{"compound": "tungsten mononitride", "space_group": "C2/m, no. 12", "method": "revPBE", "remark": "doubtful: it includes the strain energy of another functional's geometry", "energy difference ΔE with respect to the P63mc phase [meV per atom]": 71.13}
{"compound": "Ag3PS3", "space_group": "R3c, no. 161", "system": "constrained to the Ag3AsS3 lattice", "method": "MS2", "effective mass of electrons [m_e]": 0.44}
{"compound": "rhombohedral diindium trioxide", "method": "HSE06@PBE", "calculated E_g^dir [eV]": 2.456, "measured": "In2O3 (bixbyite, Ia-3): band gap 2.9 eV"}
{"compound": "TaMoS2Se2", "space_group": "P-6m2", "system": "+1.5% biaxial strain in the (0001) plane", "method": "PBE+D3(BJ)", "E_strain [meV per atom]": 5.875, "average of the two in-plane principal stresses (tension taken as positive) [GPa]": 3.431}
{"compound": "SbAsSeTe2", "system": "sheet, on the lattice of SbScSeTe2", "method": "DFT-PBEsol", "IP [eV]": 4.95}
{"compound": "GeSSe", "system": "sheet", "method": "DFT-PBE", "remark": "doubtful", "IP [eV]": 6.28}
{"compound": "PbGeSiS6", "space_group": "P2, no. 3", "method": "DFT-PBE", "mean bond length between the Pb site and its 4 nearest neighbours [Å]": 2.576}
{"compound": "ordered Cd0.5Zn0.5Te", "space_group": "R3m, no. 160", "system": "under biaxial strain of -2.4% in the (0001) plane", "method": "PBE+D3", "volume [Å³ per atom]": 30.9}